HSE06-D3//r2SCAN+rVV10 predicts that octafluorocyclobutane adsorbed on bare β-Si3N4(0001) (associative (non-dissociative) adsorption at 0.67 nm⁻²) (remark: not checked against measurements; the surface is metastable, as it has a lower form; at best metastable, as a reacted form is lower in r2SCAN+rVV10) has an adsorbate binding energy E$_{b}$ (more negative = stronger binding) of -0.51 eV. r2SCAN+rVV10 predicts that GaMe3 adsorbed on GaAs(100)-(2×2), ending in As dimers with one H each (coverage 0.78 per nm², intact) (remark: not checked against measurements) has an adsorbate binding energy E$_{b}$ (more negative = stronger binding) of -0.79 eV. optB88-vdW//rev-vdW-DF2 gives SiH$_{2}$Cl$_{2}$ adsorbate on the Si-terminated (011) surface of PtSi (axis setting b < a < c) precovered with 5.1 F atoms per nm² (periodic surface cell of 1.58 square nanometres) (remark: the same calculation in rev-vdW-DF2 missed its lab check on clean surfaces) an adsorption energy ΔE$_{ads}$ (exothermic negative) of -0.47 eV and a shift in adsorption energy vs. the clean surface (positive if weaker) of -0.01 eV. ωB97M-V//r2SCAN+rVV10 gives Ta(NtBu)(NEt2)3 adsorbed on bare Si0.5Ge0.5(100), with buckled dimers (p(2×2)) (associative (non-dissociative) adsorption at 0.41 nm⁻²) (remark: the same calculation in r2SCAN+rVV10 missed its lab check; partly dissociated, with a bond stretched by over 18%; one random arrangement of the alloy) an adsorbate binding energy E$_{b}$ (more negative = stronger binding) of -2.93 eV. optB88-vdW//rev-vdW-DF2 gives IrCl(CO)3 adsorbed on Si-terminated IrSi(011) (axes b < a < c) precovered with 7.6 CH3 per nm² (periodic surface cell of 1.57 square nanometres) (remark: the same calculation in rev-vdW-DF2 missed its lab check on clean surfaces; an adsorbed state may be short-lived) an adsorption energy ΔE$_{ads}$ (exothermic negative) of -0.67 eV. RPBE//rev-vdW-DF2 predicts that Ir(EtCp)(cod) adsorbed on Ir(211) precovered with 7.7 NH per nm² (1.82 nm² cell, cod: 1,5-cyclooctadiene) (remark: the same calculation in rev-vdW-DF2 missed its lab check on clean surfaces; an adsorbed state may be short-lived) has an adsorption energy ΔE$_{ads}$ (exothermic negative) of 0.58 eV. rev-vdW-DF2 gives Ru(PhEt)(chd) adsorbed on Ru(10-15) precovered with 1.2 PhEt per nm² (1.69 nm² cell, PhEt: ethylbenzene, chd: 1,3-cyclohexadiene) (remark: this method missed its lab check on clean surfaces; an adsorbate's ring lies on the surface, and has nearly left its metal) an adsorption energy ΔE$_{ads}$ (exothermic negative) of -5.32 eV. RPBE//rev-vdW-DF2 predicts that Si$_{3}$H$_{8}$ on Si-terminated tetragonal WSi$_{2}$(112) with 8.0 preadsorbed Cl atoms per nm² (periodic surface cell of 1.24 square nanometres) (remark: the same calculation in rev-vdW-DF2 missed its lab check on clean surfaces; the surface itself rearranges; the layer rearranges into a lower form than its reference; the layer has a lower arrangement that the search missed; may include a further rebuilding of the surface) has an adsorption energy ΔE$_{ads}$ (exothermic negative) of 0.35 eV and a shift in adsorption energy vs. the clean surface (positive if weaker) of 0.07 eV.